Simulation summary

Task: estimate the DFT-PBEsol result for the (10-11) face of intermetallic Fe₄Co (P-3m1) (8.4-Å-thick slab) (remark: doubtful).
Answer: net magnetic moment 0.8 μB per atom

Q: What does DFT-r2SCAN give for barium iron tin oxide (Ba₃FeSn₂O₉) (P-3m1)?
A: The net magnetic moment is 0.3 μB per atom.